DFT results

bare TiN(100), reaction [C2H5O]* + MoO2Cl2 → Cl* + [C2H5O]MoO2Cl at a full inhibitor layer of ethanol (bound by EtOH → C2H5O* + ½ H2; 6.7 per nm²), 1.78 nm² cell; r²SCAN+rVV10; TS bond length of the reacting Mo–O pair 3.02 Å; TS bond length of the reacting Cl–Ti pair 2.59 Å; TS bond length of the reacting Mo–Cl pair 2.46 Å
non-crystalline In-Ga oxide of metal composition In:Ga = 3:1, Ga atom (neighbours O at 1.85, 1.86 and 1.92 Å; H at 1.57 Å; nearest metal In at 3.15 Å; 1.57 Å from the defect) at an O vacancy holding one H (charge +1; as H on metal; the missing O was bonded to 2 In and 1 Ga; nearest metals Ga at 1.8 Å, In at 2.6 Å, In at 2.6 Å, Ga at 2.9 Å and In at 3.6 Å); r²SCAN ΔSCF (remark: not checked against measurements; a learned potential made the glass; without the cell's charged background, about 0.2 eV higher per unit of positive charge); Ga 2p XPS binding energy shift vs. the mean over Ga atoms in the defect-free film 0.27 eV